Computed values

gaseous Sn(hmds)(OH), name: (bis(trimethylsilyl)amido)(hydroxo)tin by G0W0@ωB97X-D3(BJ)//ωB97X-D3(BJ) (remark: not checked against measurements) => binding energy of occupied level 20, counted from the highest, with levels of like energy grouped 29.5 eV